Q: What does GFN1-xTB (tight binding) give for Al3InP2As2 (space group Pm)?
A: The energy of mixing from In2PAs and Al2PAs in the R3m structure is -151.9 meV/atom.